With r2SCAN, we obtain for Ca3 H1 Li1 Sb2 (space group Pnma, No. 62) a nearest-neighbour Li–H distance of 2.13 Å, a nearest-neighbour Ca–H distance of 2.40 Å and a nearest-neighbour Li–Sb distance of 2.71 Å.
Calculations on NbZnGa2 (space group P4/mmm) with r2SCAN yield an average Nb Bader charge of 0.73 e, an average Zn Bader charge of -0.14 e and an average Ga Bader charge of -0.29 e.
Calculations on Cs1 S4 Ta2 (space group Pnnm, No. 58) with r²SCAN+rVV10 yield an imaginary part of the interband dielectric function at 0.5 eV of 0.16, an imaginary part of the interband dielectric function at 0.75 eV of 0.07, an imaginary part of the interband dielectric function at 1 eV of 0.04, an imaginary part of the interband dielectric function at 1.25 eV of 0.01, an imaginary part of the interband dielectric function at 1.5 eV of 0.00 and an imaginary part of the interband dielectric function at 2 eV of 1.1.
With r²SCAN+rVV10, we obtain for C8H24Cl4N2Pd (space group P42/mnm, No. 136) a C 2p orbital occupancy per atom of 3.1, an occupied C 2p band center relative to the valence band maximum of -5.66 eV, a Cl 3p orbital occupancy per atom of 5.5 and an occupied Cl 3p band center relative to the valence band maximum of -1.94 eV.
With r2SCAN, we obtain for Ce3 Na4 S8 Tb1 (space group R-3m, No. 166) a magnetic moment at the cerium sites with the 4f moments of terbium omitted of 0.99 μ_B.
Calculations on As5 Ba8 Br1 (space group I-4, No. 82) with r²SCAN+rVV10 yield a mean atoms-in-molecules (AIM) basin volume for Ba of 29.3 Å^3, a mean atoms-in-molecules (AIM) basin volume for As of 43.7 Å^3 and a mean atoms-in-molecules (AIM) basin volume for Br of 39.0 Å^3.
Calculations on CsRb4P4 (space group C2/m) with HSE06 yield a maximum magnitude of the atomic-sphere moment μ(P) of 0.11 μ_B.
Calculations on Au6 Ni1 Zn1 (space group P4/mmm, No. 123) with r2SCAN yield a plasma energy of 6.35 eV, an rms band velocity at the Fermi level of 8.03 ×10⁵ m/s, an electrical resistivity times electron MFP of 10.4 ×10⁻¹⁶ Ω m², a minimum plasma frequency of 6.07 eV, a maximum Drude plasma frequency of 6.86 eV and a ρλ product along the best axis of 9.41 ×10⁻¹⁶ Ω m².
Calculations on F6 Np1 Pb1 (space group Fm-3m, No. 225) with r²SCAN+U yield a mean atoms-in-molecules (AIM) basin volume for Pb of 22.8 Å^3, a mean atoms-in-molecules (AIM) basin volume for Np of 17.1 Å^3 and a mean atoms-in-molecules (AIM) basin volume for F of 18.2 Å^3.
With HSE06, we obtain for C4H5N9Zn (space group P21/c, No. 14) a calculated smallest direct band-gap energy E_g,dir of 5.66 eV and a calculated electronic band gap E_g with SOC included of 5.62 eV.
With r2SCAN, we obtain for Ac1 In1 O8 P2 (space group P-3, No. 147) an EFG V_zz (P) of -0.56 ×10²¹ V/m² and a quadrupole asymmetry parameter for phosphorus of 0.00.
Calculations on Sn3Bi8 (space group P-1) with r²SCAN+rVV10 yield an atomic volume of 31.6 Å³ per atom.